Computed values

Calculations on As_S (site 1 of 2) in Cu2CdSiS3Se (space group Cm) (1 in 12) with r2SCAN yield a substitution energy of 1.8 eV.
With r2SCAN+D3(BJ)-ATM, we obtain for I_Se (site 1 of 2) in BeCdSe2 (space group Pna2_1) (1 in 16) (remark: doubtful: it includes the strain energy of another functional's geometry) a substitution energy of 2.3 eV.
With PET-OMAD-S (machine-learned potential), we obtain for Mo_Ti (14-fold site) in Ti10Sn7 (space group P-31m) (1 in 20) a substitution energy of 0.8 eV.
With MS-B86bl, we obtain for Ir_Ru in Ru2FeAl (space group R-3m) (1 in 16) (remark: doubtful: it includes the strain energy of another functional's geometry) a substitution energy of -0.5 eV.